DFT results

formula & symmetry & method & field gradient Vzz (Au) [×10²¹ V/m²] & field gradient's asymmetry (Au) & quadrupole coupling size (Au) [MHz] & highest NQR line (Au) [MHz] \\
\hline
AuBi & P63/mmc & r2SCAN+rVV10 & -11.8 & 0.00 & 156 & 78.2 \\